Computed values

When the reaction Hf(NMe2)4 → C8H23HfN4* + H* (by C-H scission; Hf(NMe2)4 = tetrakis(dimethylamido)hafnium) at a full inhibitor layer of butanethiol (bound by BuSH → C4H9S* + ½ H2; 5.9 per nm²) on bare Mo(110) (1.54 nm² cell, gas at 10 Pa) is calculated with transition-state theory on optB88-vdW//r2SCAN+rVV10 (remark: not checked against measurements; from a constrained structure, not a true saddle; the final products' energy is unknown; the inhibitors move aside, over an unknown barrier; with estimated vibrations), the log10 of the net rate per site in s⁻¹, ignoring competing reactions (150 °C) is -72.3, the log10 of the net rate per site in s⁻¹, ignoring competing reactions (250 °C) is -59.7 and the log10 of the net rate per site in s⁻¹, ignoring competing reactions (350 °C) is -51.1.
When the reaction SiF* → F* + Si* on Si-terminated MnP-type RhSi(011) (axes b < a < c) is calculated with r2SCAN+rVV10//rev-vdW-DF2 (remark: not checked against measurements), the reaction energy (each species adsorbed separately) is -0.34 eV.
We ran B2GP-PLYP-D3(BJ)//ωB97X-D3(BJ) on the gas-phase dissociative electron attachment e⁻ + RhMeCl2 → RhCl2 + CH3⁻ (remark: not checked against measurements; a ground state's spin is unsure) and found that its thermochemical threshold energy at 0 K is 2.07 eV.
When the reaction 1/2 O2(g) → O(surface) on clean Cu(111) surface after uptake of 6.1 O atoms/nm² (surface unit cell of 0.66 nm²) is calculated with r2SCAN+rVV10 (remark: this method missed its lab check), the mean reaction energy (from zero up to this coverage) is -1.78 eV and the mean reaction energy (from 4.6 per nm² up to this coverage) is -1.44 eV.
We ran rev-vdW-DF2 on Se-site N in free-standing 1T-PtSe2 single layer (remark: such values missed their lab check) and found that its transition level above valence band (+1/0) is -0.13 eV, its transition level below conduction band (+1/0) is 1.43 eV, its transition level relative to the vacuum level (+1/0) is -5.99 eV, its transition level above valence band (0/-1) is 1.32 eV, its transition level below conduction band (0/-1) is -0.02 eV and its transition level relative to the vacuum level (0/-1) is -4.54 eV.
When Pt3In7 (space group Im-3m) (r2SCAN structure) is calculated with PBEsol + Boltzmann transport with a constant mean free path (remark: not checked against measurements), the transverse orbital magnetoresistance Δρ/ρ (averaged over three axes, with field times mean free path at 100 T nm) is 4.3 %, the transverse orbital magnetoresistance Δρ/ρ (averaged over three axes, with field times mean free path at 1000 T nm) is 70 %, the longitudinal orbital magnetoresistance Δρ/ρ (averaged over three axes, with field times mean free path at 100 T nm) is 2.8 % and the longitudinal orbital magnetoresistance Δρ/ρ (averaged over three axes, with field times mean free path at 1000 T nm) is 38 %.
When BCl3 adsorbed on α-cristobalite SiO2(101) with 2.4 OSiMe3 and 2.4 OH per nm² (coverage 0.61 per nm², intact) is calculated with r2SCAN+rVV10 (remark: distant slab atoms move, so it may depend on the cell's size; one of several forms of this termination; at best metastable, as a reacted form is lower in r2SCAN+rVV10), the deformation energy of the surface is 0.52 eV, the deformation energy of the adsorbate is 1.03 eV, the interaction energy of the deformed adsorbate and surface is -2.08 eV, the nonlocal dispersion term of the adsorption energy is -0.48 eV, the zero-point energy change on adsorption is 0.03 eV and the highest harmonic wavenumber of the adsorbate is 788 cm-1.
When gaseous CBr2 (name: dibromomethylene) is calculated with binary-encounter-Bethe (BEB) theory on Hartree-Fock orbitals with an ωB97M-V threshold (remark: not checked against measurements), the total electron-impact ionization cross section at 10 eV is 0.0654 Å², the total electron-impact ionization cross section at 12 eV is 0.479 Å², the total electron-impact ionization cross section at 15 eV is 1.77 Å², the total electron-impact ionization cross section at 20 eV is 4.19 Å², the total electron-impact ionization cross section at 30 eV is 7.14 Å² and the total electron-impact ionization cross section at 50 eV is 9.28 Å².